Simulation summary

Fr3Cs2HBr4 (#12) by DFT-HSE06 (remark: doubtful: it includes the strain energy of another functional's geometry) → energy of mixing from Fr5HBr4 and Cs5HBr4 in the I4/m structure 0.716 meV/atom